DFT results

Formula & System & Functional & Remark & IR intensity per cell summed over both in-plane directions [km/mol] \\
\hline
(101)-oriented alpha-cristobalite SiO2 with 4.9 Q3 Si-OH surface sites per nm² & band of the C-C stretch of CH3 bonded to C (mixed with the skeletal bend at C bonded to three C and Hf; one mode per cell) at the reacting site after the step O-H* + Hf(MeCp)2Me(OMe) → O-Hf(MeCp)2(OMe)* + CH4, 1.6 nm² surface cell & PBEsol & not checked against measurements; another conformer than in r2SCAN+rVV10; the product may have lower forms; rough, from few k-points & 24 \\